| Compound | Space group | System | Functional | Remark | Result | lab value |
|---|---|---|---|---|---|---|
| Sc4PdZn3 | P4/mmm | (104) surface | DFT (r2SCAN) | on (104), with the saddle 0.52 eV below the gas | r2SCAN H2S(g) dissociative chemisorption barrier 0.00 eV | - |
| GeSi7O16 | P3_121 | - | DFT (r2SCAN) | - | volume per atom 12.7 Å^3/atom | - |
| Li4MnW3O12 | P1 | - | r²SCAN+U | - | modulus of rigidity (G) 73 GPa; E-modulus 180 GPa | - |
| Ti4CN3 | Pm-3m | single cobalt impurity atom | DFT (r2SCAN) | - | enthalpy of solution of Co 1.71 eV; enthalpy of solution of Co at saturation 1.71 eV; misfit volume of Co -0.4 Å3 | - |
| Zr4CuGe(100) slab | P4/mcc | - | DFT (r2SCAN) | - | E_surf 1.98 J/m^2 | - |
| Fe3Ir4 | I4/mmm | (101) surface | DFT (r2SCAN) | - | E_surf 2.61 J/m^2 | - |
| NbV15P64 | C2 | - | DFT (r2SCAN) | - | E_f -0.44 eV atom⁻¹ | - |
| perovskite scandium chromite(121) slab | - | - | HSE06, as a correction to r²SCAN+U+rVV10 | - | ionization energy I from DFT-HSE06 7.07 eV; HSE06 electron affinity 2.73 eV | - |
| Ti3Ta2MoB4 | P2/m | - | DFT (r2SCAN) | - | magnetic moment per atom 0.00 Bohr magnetons per atom | - |
| LuYO3 | P3m1 | (0001) surface | DFT (r2SCAN) | - | E_surf 0.99 J/m^2 | - |
| Cs2AgScBr6 | Fm-3m | - | HSEsol | - | volume per atom 32.3 Å^3/atom | - |
| Ca2Rh2Sb | C2/c | (11-1) surface | DFT (r2SCAN) | - | r²SCAN adsorption energy of O -1.68 eV; r²SCAN adsorption energy of C 1.93 eV; carbon adsorption energy minus oxygen adsorption energy with the r2SCAN meta-GGA functional 3.609 eV | - |
| Mg3BN3 (magnesium boron nitride) | P6_3/mmc | V_{B} (q = 0), B-rich | DFT (r2SCAN) | - | energy of formation 5.91 eV | - |
| Li2Ga | Cmcm | - | r²SCAN+rVV10 | - | crystal elongation from the Wulff construction 1.04; flatness of the equilibrium crystal shape 1.188; percentage of total facet area from the dominant form in the equilibrium morphology 36 %; area-weighted mean surface energy from the Wulff construction 0.86 J/m^2; formation energy at a particle size of 5 nm -0.211 eV atom⁻¹; Wulff shape sphericity Ψ 0.94 | - |
| TbMnO3 (terbium manganite) | P6_3cm | - | DFT (r2SCAN) | - | bulk modulus B 168 GPa | TbMnO3 (orthorhombic distorted perovskite, Pnma): bulk modulus = 188 GPa (powder, 298 K, Birch-Murnaghan fit, synchrotron high-pressure XRD) |
| Pt2Bi5(001) slab | C2/c | - | r²SCAN+rVV10 | perhaps lowered by a distortion | E_surf 0.71 J/m^2 | - |